Computed values

PdSn4 in Ccce, No. 68, -1.5% strain along the [001] axis, no transverse cell relaxation | DFT (PBE) | density of states within about 0.2 eV of the Fermi energy 0.362 states/eV per atom | strain-induced change in total energy 1.751 meV atom⁻¹ | uniaxial stress (tension positive) -1.247 GPa
Cu2Nb2O7 in C2, No. 5 | CHGNet 0.3.0 (machine-learned potential) | lowest zone-center optical phonon frequency (negative if imaginary) 34.39 cm^-1
MgCu2VO4 in P-6m2, No. 187 | DFT (PBE) (remark: doubtful) | density of states within about 0.2 eV of the Fermi energy 0.207 states/eV per atom
Ir3Co5 in Fmm2, No. 42, -1.2% (100) biaxial strain | DFT (PBEsol) | unit-cell parameter a 5.244 Å | b-axis lattice constant 8.198 Å | c lattice constant 8.747 Å | density ρ 15.39 g/cm^3 | average nearest-neighbor distance 2.497 Å | shortest Ir–neighbor distance in the first coordination shell 2.481 Å
TiZr2TaSi4 in Pmm2, No. 25, [010] axis strained uniaxially by +2.4% | PET-OMAD-S (machine-learned potential) | V/N 16.3 Å3/atom
TiNiSi2 in P4/mmm, No. 123 | DFT (r2SCAN) | density of states within about 0.2 eV of the Fermi energy 0.457 states/eV per atom | average Fermi velocity 4.383 10⁵ m/s
Mg3PAs in Pmm2, No. 25, -3% (010) biaxial strain | GW (G0W0@PBE) | computed direct gap Eg,dir 1.582 eV
Ba3NAs in Pm-3m, No. 221 | DFT (PBEsol) (remark: without LO-TO splitting) | highest optical phonon frequency at Γ 118 cm^-1
Ge3Si2C in Cm | GFN1-xTB (tight binding) | lowest zone-center optical phonon frequency (negative if imaginary) -39.87 cm^-1
Pb2TiTaO6 in P4/mmm, No. 123, [100] axis strained uniaxially by +0.5% | DFT (PBEsol) | density of states within about 0.2 eV of the Fermi energy 0.293 states/eV per atom | spin polarization near the Fermi level 16.24 % | strain-induced change in total energy 0.230 meV atom⁻¹ | uniaxial stress (tension positive) 1.456 GPa
MgSnO3 in R32 | DFT (PBEsol) | me* 0.26 m_0
Ga2AlAs3 in P6_3mc, No. 186 | HSE06@PBE | computed direct gap Eg,dir 1.501 eV
nickel, NSP calculation | DFT (r2SCAN) (remark: doubtful: it includes the strain energy of another functional's geometry) | energy with respect to the ferromagnetically initialized state 112.6 meV per Ni atom
VRhCd2 in Fm-3m, No. 225 | DFT-LDA (remark: doubtful: it includes the strain energy of another functional's geometry) | formation energy from the elements 0.26 eV per atom
ZnHgSTe in R3m, No. 160, in the unit cell of CdHgSTe | MACE-MPA-0 (machine-learned potential) | lowest zone-center optical phonon frequency (negative if imaginary) 24.83 cm^-1
Sr2RuNbO6 in I4/m, -0.75% biaxial strain in the (001) plane | DFT (PBE) | density of states within about 0.2 eV of the Fermi energy 0.347 states/eV per atom | spin polarization near the Fermi level -65.22 % | highest spin magnetic moment among all atomic sites 0.637 μB
In4Se3S in P3m1, No. 156 | HSE06@PBE | computed band gap 1.16 eV
Ga2NP in P3m1, No. 156, -1% (0001) biaxial strain | DFT (PBE) | unit-cell parameter a 3.519 Å | c lattice constant 5.926 Å | density ρ 4.818 g/cm^3 | average nearest-neighbor distance 2.082 Å | shortest N–neighbor distance in the first coordination shell 1.977 Å | distance from nitrogen to the furthest atom in its first coordination sphere 2.108 Å
FeCoPd2 in I-4m2, No. 119 | MACE-MPA-0 (machine-learned potential) | formation energy from the elements 0.00 eV per atom
gold, pressure: 16 GPa | PBE+D3(BJ) | density of states within about 0.2 eV of the Fermi energy 0.270 states/eV per atom | average Fermi velocity 13.80 10⁵ m/s
rubidium iron molybdate in P-3m1, No. 164, [1-100] axis strained uniaxially by +3% | DFT-LDA | magnetic moment per atom 0.08 μB/atom
SrSnBr4 in P4/nmm, No. 129, pressure: 4 GPa | r2SCAN+rVV10 | relative change in volume ΔV/V0 -12.23 %
W2SeTe3 in P3m1, No. 156, -2.4% (0001) biaxial strain | DFT (r2SCAN) | computed direct gap Eg,dir 1.184 eV
HfZrC2 in P4/mmm | DFT-LDA | formation energy from the elements -1.02 eV per atom